DFT results

[r²SCAN] Ag2S3 in Fdd2, (010) surface plane (remark: perhaps lowered by a distortion): surface energy γ = 0.21 J/m^2
[r²SCAN+rVV10] Te17Se12 in P1, (100) surface plane: surface energy γ = 0.22 J/m^2
[GGA-PBEsol] Ni3Ti2Si in P63/mmc, (11-22) surface plane, spin polarization neglected: surface energy γ = 2.47 J/m^2
[r²SCAN+rVV10] Zr4O in R-3, (11-23) surface: surface energy γ = 2.12 J/m^2